DFT results

Crystal  System  Functional  Remark  Shortest Si-N bond distance [Å]  Distance from Si to its farthest bonded N neighbor [Å]  Si(surface)-Cl(adsorbate) bond distance [Å]
pristine (0001) facet of β-phase Si3N4  surface Si atom (bonded to 3 N, and to Cl of the adsorbate; 0.3 Å below the adsorbate-free surface's top heavy atom; one of 2 alike) beside intact adsorbed SiHCl3, adsorbed at an areal density of 0.67/nm²  r²SCAN+rVV10  the surface is metastable, as it has a lower form; at best metastable, as a reacted form is lower  1.61  1.77  2.24